Simulation summary

HSE06 on r2SCAN geometries predicts that a Ga atom (bonded to 4 O; 3.21 Å from the defect) at an O vacancy (charge 0; the missing O was bonded to 2 In and 1 Ga; nearest metals In at 1.5 Å, In at 2.0 Å, Ga at 2.9 Å, Ga at 3.2 Å and In at 3.2 Å) in InGaZnO4 in a low-density amorphous state at 5.53 g/cm³ (remark: such values missed their lab check; a learned potential made the glass) has a quadrupole coupling C_Q of ⁷¹Ga of -12.6 MHz.